transition-state theory on RPBE with r²SCAN+rVV10's prefactor run on single Cr adatom at a square-microfacet (A-type) step on the Al(111) surface (remark: the same calculation in r2SCAN+rVV10 missed its lab check on barriers; only a scale, as the barrier is under 3 kT) finished: hop frequency per pathway on the terrace at 25 °C = 1.3e+12 s⁻¹, hop frequency per pathway on the terrace at 100 °C = 1.4e+12 s⁻¹, hop frequency per pathway on the terrace at 250 °C = 1.6e+12 s⁻¹, hop frequency per pathway on the terrace at 400 °C = 1.7e+12 s⁻¹